| Formula | Space group | Case | Theory | Remark | Electron affinity [eV] | experiment |
|---|---|---|---|---|---|---|
| SnGeTe2 (0 1 0) surface | No. 8 | slab thickness = 8.6 Å | HSE06 | - | 3.86 | - |
| Bi3SbSe2Te4 | - | 2D form | revPBE | doubtful | 4.28 | - |
| CsI | Fm-3m | (001) surface, 7.6 Å film | r²SCAN | - | 0.99 | CsI (Pm-3m): electron affinity = 0.1 eV |
| BiSb3Se2Te4 | Pm | sheet, 2 layers | r²SCAN+D3(BJ) | doubtful | 4.03 | - |
| HfO2 | - | (100) film, about 12 Å thick, with S for the outermost O | r²SCAN | - | 4.94 | - |
| In2AlP2As | P3m1 | (11-20) surface, 4.2 Å film | LDA | - | 3.81 | - |
| InGaAl2N4 | I-4 | (100) surface, 11.4 Å film | PBE | - | 4.35 | - |
| Al3PAs2 (1 0 0) surface | No. 119 | slab thickness = 9.9 Å | PBEsol | - | 4.72 | - |